Computed values

| Crystal | Space group | System | Method | Remark | Result |
|---|---|---|---|---|---|
| Sr2MgPb3 | Cm | - | GGA-PBEsol | - | E_form -0.4 eV atom⁻¹ |
| Bi2HoO4I | P4/mmm | - | r²SCAN | - | E_form -2.2 eV atom⁻¹ |
| CdCuNaS2 | P3m1 | at 6 GPa | HSE | - | electron effective mass m* 0.22 m_e |
| Al3NiPt2 | P-4m2 | - | SevenNet-l3i5 (machine-learned potential) | - | V/N 17 Å³/atom |
| ordered Ge0.375Si0.625 | Fmm2 | - | r²SCAN | - | theoretical E_gap 0.6 eV |
| GaAl2YN4 | Cmmm | - | HSE | - | volumetric mass density 5.464 g/cm3; avg. NN distance rNN 2.112 angstrom; a 6.129 angstrom; length of lattice vector b 8.592 angstrom; c-axis lattice parameter 3.100 angstrom; ⟨d⟩ from the Y site to its 6 NNs 2.256 angstrom |
| CoMn5 | P-62m | - | RPA@r2SCAN | - | E_form 0.0 eV atom⁻¹ |
| Al4In2YTb | P4/mmm | - | GGA-PBEsol | - | lowest zone-center optical phonon frequency (negative if imaginary) 86.28 cm-1 |
| Ta4B3P | R-3m | - | optPBE-vdW | - | V/N 13 Å³/atom |
| CrTiHf4 | Amm2 | - | GGA-PBEsol | - | E_form 0.1 eV atom⁻¹ |
| YTeSe2O | P4/nmm | - | MACE-MPA-0 (machine-learned potential) | - | elastic stiffness constant C44 15.70 GPa; ν_VRH 0.301; polycrystalline longitudinal elastic wave velocity vl 3.824 km/s; polycrystalline shear wave velocity 2.040 km/s; elastic Debye temperature θD 238.6 K |
| MgZnTe2 | P3m1 | - | GGA-PBEsol | - | V/N 31 Å³/atom |
| SnAlFe | I4mm | +0.75% biaxial strain in the (001) plane | SOGGA11 | - | electronic DOS in a window of about ±0.2 eV centered on the Fermi energy 0.221 states/eV per atom; Fermi-surface average of vF 5.357 10⁵ m/s; spin polarization ratio near the Fermi energy 89.24 %; maximum atom-resolved spin moment 1.202 μ_B; energy difference ΔE with respect to the unstrained lattice 0.335 meV atom⁻¹; half-trace of the in-plane stress tensor (compression negative) 0.702 GPa |
| WPtS3Te | P3m1 | - | LDA | doubtful: it includes the strain energy of another functional's geometry | E_form -0.4 eV atom⁻¹ |
| RuZr2Si2 | Immm | - | GGA-PBEsol | - | V/N 16 Å³/atom |
| MoLuO4 | I41/amd | - | GGA-PBEsol | - | electronic DOS in a window of about ±0.4 eV centered on the Fermi energy 0.515 states/eV per atom; spin polarization ratio near the Fermi energy 63.40 %; maximum atom-resolved spin moment 0.365 μ_B |